Calculations on an isolated [100] nanowire with a diameter of 1.71 nm, made of cubic Al1 Ni1 (space group Pm-3m, no. 221) (longitudinal transport at 300 K, one 56-atom Al28Ni28 unit per period) with PBEsol on rescaled r²SCAN geometries (remark: not checked against measurements) yield a ballistic Landauer conductance of 24.0 G₀, a ballistic Landauer conductance per cross-sectional area G/A of 0.809 ×10¹⁵ S/m², a ballistic conductance per area normalized to the bulk value of 0.813 and a σ/σ_bulk (same constant τ) of 0.448.
Calculations on an isolated [100] nanowire with a diameter of 0.65 nm, made of cubic Co1 Si1 (space group P213, no. 198) (longitudinal transport at 300 K, one 14-atom Co7Si7 unit per period) with r²SCAN (remark: not checked against measurements; partly reconstructed from the ideal cut; magnetic here, unlike the bulk, perhaps spuriously; very sensitive to the Fermi level) yield a ballistic-limit conductance (chemical potential shift Δμ = -0.2 eV) of 2.51 G₀, a ballistic-limit conductance (chemical potential shift Δμ = -0.1 eV) of 2.33 G₀, a ballistic-limit conductance (chemical potential shift Δμ = +0.1 eV) of 1.52 G₀ and a ballistic-limit conductance (chemical potential shift Δμ = +0.2 eV) of 1.52 G₀.